BaSrHf2O6 in Fm-3m, -3.6% biaxial strain in the (001) plane by PBE → E(ε) − E(0) 50.46 meV per atom, ⟨σ$_∥$⟩ (tension positive) -16.43 GPa
ordered In$_{0.625}$Al$_{0.375}$P$_{0.875}$As$_{0.125}$ in Cm, (001) plane strained biaxially by +3%, remaining dimensions unchanged by PBEsol → E(ε) − E(0) 19.88 meV per atom, ⟨σ$_∥$⟩ (tension positive) 4.233 GPa